Simulation summary

~10 Å melt-quenched W$_5$Si$_3$ barrier between hcp Ru(0001) contacts, the lowest in energy of 3 small samples, listed from the bottom up, close-packed rows parallel / r²SCAN (remark: this method missed its lab check; a learned potential made the glass) / W$_{sep}$,rigid at the weakest cut 4.91 J m⁻² / relaxed W$_{sep}$, weakest rigid-cut plane 3.85 J m⁻² / rigid work of adhesion of the bottom Ru/W$_5$Si$_3$ interface 5.25 J m⁻² / rigid work of adhesion of the W$_5$Si$_3$/top Ru interface 5.17 J m⁻²
the C54 TiSi2(001) / about 5 Å of melt-quenched TaN / C54 TiSi2(001) junction, the lowest in energy of 3 small samples, listed from the bottom up, close-packed rows parallel, with a the shortest axis and c the longest / r²SCAN (remark: this method missed its lab check; a learned potential made the glass; the film is partly ordered; the film has reacted with the leads) / W$_{sep}$,rigid at the weakest cut 3.74 J m⁻² / rigid work of separation (between the lower TiSi2 and the TaN) 4.60 J/m² / rigid work of separation (between the TaN and the upper TiSi2) 3.85 J/m²
lead sulphide [Fm$\bar{3}$m, no. 225], mode I cleavage on (100), cut between atomic planes 2.99 Å apart, with Pb and S outermost on both sides / PBEsol on rescaled r2SCAN geometries (remark: not checked against measurements) / sum of the unrelaxed surface energies of the two cleavage faces (γ$_1$ + γ$_2$) 0.648 J m⁻² / ideal cleavage strength (rigid separation, estimated at the opening where the r2SCAN stress peaks) 5.25 GPa
the hcp Ru(0001) / about 7 Å of melt-quenched RuO2 / hcp Ru(0001) junction, mean of 3 small samples, listed from the bottom up, close-packed rows parallel / r²SCAN (remark: this method missed its lab check; a learned potential made the glass; the film has reacted with the leads) / W$_{sep}$,rigid at the weakest cut 2.48 J m⁻² / relaxed W$_{sep}$, weakest rigid-cut plane 1.81 J m⁻²
bcc molybdenum (110) junction with an approximately 20 Å thick melt-quenched TaN film at the interface, the lowest in energy of 3 small samples, listed from the bottom up, close-packed rows parallel / r²SCAN (remark: this method missed its lab check; a learned potential made the glass; it has moments that may be an artifact) / W$_{sep}$,rigid at the weakest cut 4.26 J m⁻² / relaxed W$_{sep}$, weakest rigid-cut plane 3.09 J m⁻² / rigid work of adhesion of the bottom Mo/TaN interface 5.29 J m⁻² / rigid work of adhesion of the TaN/top Mo interface 6.02 J m⁻²
MnP-type NiSi(010) / about 5 Å of melt-quenched TiN / MnP-type NiSi(010) junction, the lowest in energy of 3 small samples, listed from the bottom up, close-packed rows parallel / r²SCAN (remark: this method missed its lab check; a learned potential made the glass; the film has reacted with the leads) / W$_{sep}$,rigid at the weakest cut 3.25 J m⁻² / relaxed W$_{sep}$, weakest rigid-cut plane 1.92 J m⁻² / rigid work of separation (between the lower NiSi and the TiN) 3.33 J/m² / rigid work of separation (between the TiN and the upper NiSi) 3.25 J/m²
CsCl-type RuAl(110) / about 10 Å of melt-quenched W2C / CsCl-type RuAl(110) junction, mean of 3 small samples, listed from the bottom up, close-packed rows parallel / r²SCAN (remark: this method missed its lab check; a learned potential made the glass; it has moments that may be an artifact) / W$_{sep}$,rigid at the weakest cut 4.55 J m⁻² / relaxed W$_{sep}$, weakest rigid-cut plane 4.39 J m⁻²
the fcc Ir(111) / about 15 Å of melt-quenched TaN / fcc Ir(111) junction, the lowest in energy of 3 small samples, listed from the bottom up, close-packed rows parallel, the two leads twinned / GGA-PBEsol (remark: the same calculation in r2SCAN missed its lab check; a learned potential made the glass) / W$_{sep}$,rigid at the weakest cut 4.21 J m⁻² / relaxed W$_{sep}$, weakest rigid-cut plane 4.04 J m⁻² / rigid work of adhesion of the bottom Ir/TaN interface 6.87 J m⁻² / rigid work of adhesion of the TaN/top Ir interface 6.58 J m⁻²
CsCl-type RhAl(110) / about 10 Å of melt-quenched TaN / CsCl-type RhAl(110) junction, the lowest in energy of 3 small samples, listed from the bottom up, close-packed rows parallel / r²SCAN (remark: this method missed its lab check; a learned potential made the glass) / W$_{sep}$,rigid at the weakest cut 2.71 J m⁻² / relaxed W$_{sep}$, weakest rigid-cut plane 1.90 J m⁻² / rigid work of separation (between the lower RhAl and the TaN) 2.71 J/m² / rigid work of separation (between the TaN and the upper RhAl) 4.01 J/m²
bcc tungsten (110) junction with an approximately 5 Å thick melt-quenched TaN film at the interface, the lowest in energy of 3 small samples, listed from the bottom up, close-packed rows parallel / r²SCAN (remark: this method missed its lab check; a learned potential made the glass; the film has reacted with the leads; it has moments that may be an artifact) / W$_{sep}$,rigid at the weakest cut 4.57 J m⁻² / relaxed W$_{sep}$, weakest rigid-cut plane 2.95 J m⁻² / rigid work of adhesion of the bottom W/TaN interface 5.50 J m⁻² / rigid work of adhesion of the TaN/top W interface 6.32 J m⁻²
C54 TiSi2(001) / about 10 Å of melt-quenched TiN / C54 TiSi2(001) junction, the lowest in energy of 3 small samples, listed from the bottom up, close-packed rows parallel, with a the shortest axis and c the longest / GGA-PBEsol (remark: the same calculation in r2SCAN missed its lab check; a learned potential made the glass) / W$_{sep}$,rigid at the weakest cut 3.62 J m⁻² / rigid work of separation (between the lower TiSi2 and the TiN) 3.62 J/m² / rigid work of separation (between the TiN and the upper TiSi2) 5.47 J/m²
hcp Ru(0001) / about 10 Å of melt-quenched Ta / hcp Ru(0001) junction, the lowest in energy of 3 small samples, listed from the bottom up, close-packed rows parallel / r²SCAN (remark: this method missed its lab check; a learned potential made the glass; it has moments that may be an artifact) / W$_{sep}$,rigid at the weakest cut 5.16 J m⁻² / rigid work of separation (between the lower Ru and the Ta) 5.71 J/m² / rigid work of separation (between the Ta and the upper Ru) 5.67 J/m²
bcc molybdenum (110) junction with an approximately 15 Å thick melt-quenched TiN film at the interface, the lowest in energy of 3 small samples, listed from the bottom up, close-packed rows parallel / r²SCAN (remark: this method missed its lab check; a learned potential made the glass) / W$_{sep}$,rigid at the weakest cut 4.50 J m⁻² / relaxed W$_{sep}$, weakest rigid-cut plane 3.47 J m⁻² / rigid work of adhesion of the bottom Mo/TiN interface 4.59 J m⁻² / rigid work of adhesion of the TiN/top Mo interface 5.84 J m⁻²
fcc Rh(111) / ~15 Å melt-quenched TaN / fcc Rh(111) junction, mean of 3 small samples, listed from the bottom up, close-packed rows parallel, the two leads aligned / r²SCAN (remark: this method missed its lab check; a learned potential made the glass; it has moments that may be an artifact) / W$_{sep}$,rigid at the weakest cut 3.53 J m⁻² / relaxed W$_{sep}$, weakest rigid-cut plane 3.35 J m⁻²
bcc molybdenum (110) junction with an approximately 10 Å thick melt-quenched Ti$_2$ON film at the interface, mean of 3 small samples, listed from the bottom up, close-packed rows parallel / r²SCAN (remark: this method missed its lab check; a learned potential made the glass) / W$_{sep}$,rigid at the weakest cut 4.25 J m⁻² / relaxed W$_{sep}$, weakest rigid-cut plane 3.22 J m⁻²
the hcp Ru(0001) / about 10 Å of melt-quenched Ta2N / hcp Ru(0001) junction, the lowest in energy of 3 small samples, listed from the bottom up, close-packed rows parallel / GGA-PBEsol (remark: the same calculation in r2SCAN missed its lab check; a learned potential made the glass; the film is partly ordered) / W$_{sep}$,rigid at the weakest cut 4.85 J m⁻² / relaxed W$_{sep}$, weakest rigid-cut plane 3.85 J m⁻² / rigid work of adhesion of the bottom Ru/Ta$_2$N interface 5.65 J m⁻² / rigid work of adhesion of the Ta$_2$N/top Ru interface 5.44 J m⁻²
the bcc W(110) / about 10 Å of melt-quenched Ta2N / bcc W(110) junction, the lowest in energy of 3 small samples, listed from the bottom up, close-packed rows parallel / GGA-PBEsol (remark: the same calculation in r2SCAN missed its lab check; a learned potential made the glass; the film is partly ordered) / W$_{sep}$,rigid at the weakest cut 5.49 J m⁻² / relaxed W$_{sep}$, weakest rigid-cut plane 4.22 J m⁻² / rigid work of adhesion of the bottom W/Ta$_2$N interface 6.37 J m⁻² / rigid work of adhesion of the Ta$_2$N/top W interface 6.03 J m⁻²
the bcc Mo(110) / about 10 Å of melt-quenched Ta3SiN2 / bcc Mo(110) junction, the lowest in energy of 3 small samples, listed from the bottom up, close-packed rows parallel / r²SCAN (remark: this method missed its lab check; a learned potential made the glass) / W$_{sep}$,rigid at the weakest cut 5.08 J m⁻² / relaxed W$_{sep}$, weakest rigid-cut plane 3.15 J m⁻² / rigid work of adhesion of the bottom Mo/Ta$_3$SiN$_2$ interface 5.44 J m⁻² / rigid work of adhesion of the Ta$_3$SiN$_2$/top Mo interface 5.42 J m⁻²
L12 Al3Sc(111) / about 10 Å of melt-quenched TaN / L12 Al3Sc(111) junction, the lowest in energy of 3 small samples, listed from the bottom up, close-packed rows parallel, the two leads twinned / GGA-PBEsol (remark: the same calculation in r2SCAN missed its lab check; a learned potential made the glass; the film has reacted with the leads) / W$_{sep}$,rigid at the weakest cut 2.66 J m⁻² / relaxed W$_{sep}$, weakest rigid-cut plane 2.50 J m⁻² / rigid work of separation (between the lower Al3Sc and the TaN) 4.08 J/m² / rigid work of separation (between the TaN and the upper Al3Sc) 5.75 J/m²
fcc Cu(111) / ~10 Å melt-quenched W$_2$N / fcc Cu(111) junction, mean of 3 small samples, listed from the bottom up, close-packed rows parallel, the two leads twinned / r²SCAN (remark: this method missed its lab check; a learned potential made the glass) / W$_{sep}$,rigid at the weakest cut 2.92 J m⁻² / relaxed W$_{sep}$, weakest rigid-cut plane 2.59 J m⁻²
tantalum(IV) carbide [Fm$\bar{3}$m, no. 225], mode I cleavage on (110), cut between atomic planes 1.58 Å apart, with Ta and C outermost on both sides / PBEsol on rescaled r2SCAN geometries (remark: not checked against measurements; may be of another magnetic state) / sum of the unrelaxed surface energies of the two cleavage faces (γ$_1$ + γ$_2$) 8.12 J m⁻² / ideal cleavage strength (rigid separation, estimated at the opening where the r2SCAN stress peaks) 55.1 GPa
elemental silicon [Fd$\bar{3}$m, no. 227], mode I cleavage on (211), a cut that shares one atomic plane's atoms between the two sides / r²SCAN (remark: not checked against measurements; this cut was chosen for its relaxed work, and a flat one may break fewer bonds) / sum of the unrelaxed surface energies of the two cleavage faces (γ$_1$ + γ$_2$) 4.21 J m⁻² / theoretical cohesive strength for rigid-block separation 25.6 GPa / crack opening at the maximum of the traction–separation curve 0.69 Å / rigid W$_{sep}$ per broken bond 2.38 eV
the bcc Mo(110) / about 10 Å of melt-quenched MoO2 / bcc Mo(110) junction, the lowest in energy of 3 small samples, listed from the bottom up, close-packed rows parallel / RPBE (remark: the same calculation in r2SCAN missed its lab check; a learned potential made the glass; the film has reacted with the leads) / W$_{sep}$,rigid at the weakest cut 2.09 J m⁻² / relaxed W$_{sep}$, weakest rigid-cut plane 0.16 J m⁻² / rigid work of adhesion of the bottom Mo/MoO$_2$ interface 6.08 J m⁻² / rigid work of adhesion of the MoO$_2$/top Mo interface 5.21 J m⁻²
the bcc W(110) / about 10 Å of melt-quenched Ti2ON / bcc W(110) junction, mean of 3 small samples, listed from the bottom up, close-packed rows parallel / r²SCAN (remark: this method missed its lab check; a learned potential made the glass; the film has reacted with the leads) / W$_{sep}$,rigid at the weakest cut 3.92 J m⁻² / relaxed W$_{sep}$, weakest rigid-cut plane 2.04 J m⁻²
~5 Å melt-quenched TiN barrier between hcp Ru(0001) contacts, the lowest in energy of 3 small samples, listed from the bottom up, close-packed rows parallel / GGA-PBEsol (remark: the same calculation in r2SCAN missed its lab check; a learned potential made the glass; the film has reacted with the leads) / W$_{sep}$,rigid at the weakest cut 4.55 J m⁻² / relaxed W$_{sep}$, weakest rigid-cut plane 3.55 J m⁻² / rigid work of adhesion of the bottom Ru/TiN interface 4.55 J m⁻² / rigid work of adhesion of the TiN/top Ru interface 4.95 J m⁻²
CsCl-type RuAl(110) / about 5 Å of melt-quenched TiN / CsCl-type RuAl(110) junction, mean of 3 small samples, listed from the bottom up, close-packed rows parallel / r²SCAN (remark: this method missed its lab check; a learned potential made the glass; the film has reacted with the leads) / W$_{sep}$,rigid at the weakest cut 3.97 J m⁻² / relaxed W$_{sep}$, weakest rigid-cut plane 2.43 J m⁻²
niobium(IV) carbide [Fm$\bar{3}$m, no. 225], mode I cleavage on (211), a cut that shares one atomic plane's atoms between the two sides, with C outermost on one side and Nb on the other / r²SCAN (remark: not checked against measurements; r2SCAN probably overstates the clean faces' magnetism; this cut was chosen for its relaxed work, and a flat one may break fewer bonds) / sum of the unrelaxed surface energies of the two cleavage faces (γ$_1$ + γ$_2$) 8.34 J m⁻² / theoretical cohesive strength for rigid-block separation 53.6 GPa / crack opening at the maximum of the traction–separation curve 0.6 Å / rigid W$_{sep}$ per broken bond 1.60 eV
bcc tungsten (110) junction with an approximately 10 Å thick melt-quenched W$_2$N film at the interface, the lowest in energy of 3 small samples, listed from the bottom up, close-packed rows parallel / r²SCAN (remark: this method missed its lab check; a learned potential made the glass; the film has reacted with the leads) / W$_{sep}$,rigid at the weakest cut 5.65 J m⁻² / relaxed W$_{sep}$, weakest rigid-cut plane 3.19 J m⁻² / rigid work of adhesion of the bottom W/W$_2$N interface 6.51 J m⁻² / rigid work of adhesion of the W$_2$N/top W interface 6.98 J m⁻²
the CsCl-type RuAl(110) / about 10 Å of melt-quenched Ti2ON / CsCl-type RuAl(110) junction, the lowest in energy of 3 small samples, listed from the bottom up, close-packed rows parallel / GGA-PBEsol (remark: the same calculation in r2SCAN missed its lab check; a learned potential made the glass; the film is partly ordered) / W$_{sep}$,rigid at the weakest cut 3.87 J m⁻² / relaxed W$_{sep}$, weakest rigid-cut plane 1.86 J m⁻² / rigid work of separation (between the lower RuAl and the Ti2ON) 4.84 J/m² / rigid work of separation (between the Ti2ON and the upper RuAl) 5.16 J/m²
fcc Ir(111) / ~10 Å melt-quenched Ti$_2$ON / fcc Ir(111) junction, the lowest in energy of 3 small samples, listed from the bottom up, close-packed rows parallel, the two leads aligned / r²SCAN (remark: this method missed its lab check; a learned potential made the glass) / W$_{sep}$,rigid at the weakest cut 3.79 J m⁻² / relaxed W$_{sep}$, weakest rigid-cut plane 1.99 J m⁻² / rigid work of adhesion of the bottom Ir/Ti$_2$ON interface 5.42 J m⁻² / rigid work of adhesion of the Ti$_2$ON/top Ir interface 5.41 J m⁻²
fcc Cu(111) / ~15 Å melt-quenched TiN / fcc Cu(111) junction, the lowest in energy of 3 small samples, listed from the bottom up, close-packed rows parallel, the two leads twinned / r²SCAN (remark: this method missed its lab check; a learned potential made the glass; the film is partly ordered) / W$_{sep}$,rigid at the weakest cut 2.39 J m⁻² / relaxed W$_{sep}$, weakest rigid-cut plane 1.93 J m⁻² / rigid work of adhesion of the bottom Cu/TiN interface 2.39 J m⁻² / rigid work of adhesion of the TiN/top Cu interface 2.54 J m⁻²
the bcc W(110) / about 10 Å of melt-quenched Ti3SiN4 / bcc W(110) junction, the lowest in energy of 3 small samples, listed from the bottom up, close-packed rows parallel / RPBE (remark: the same calculation in r2SCAN missed its lab check; a learned potential made the glass) / W$_{sep}$,rigid at the weakest cut 3.17 J m⁻² / relaxed W$_{sep}$, weakest rigid-cut plane 1.65 J m⁻² / rigid work of adhesion of the bottom W/Ti$_3$SiN$_4$ interface 5.88 J m⁻² / rigid work of adhesion of the Ti$_3$SiN$_4$/top W interface 4.99 J m⁻²